| Formula | Symmetry | Method | Remark | ω_max(Γ) [cm-1] |
|---|---|---|---|---|
| CsCl-type HgCa | Pm-3m, No. 221 | PET-OMAD-S (machine-learned potential) | without LO-TO splitting | 130 |
| half-Heusler BiNiMg | - | PBEsol | without LO-TO splitting | 231 |